{"formula": "Ba2Pd6GaSn", "sg": "#12", "xc": "r2SCAN", "resistivity times mean free path along worst axis [×10⁻¹⁶ Ω m²]": 33.4}
{"formula": "KMgBr2Cl", "sg": "P21/m", "xc": "r2SCAN+rVV10 shifted to the HSE06 gap", "onset of direct absorption at 1 per μm [eV]": 5.65, "theoretical onset above band gap [eV]": 0.14, "onset of direct absorption at 10 per μm [eV]": 6.45, "direct absorption at 589 nm [per μm]": 0.00, "efficiency of an ideal solar cell 0.5 μm thick by direct absorption [%]": 0.0}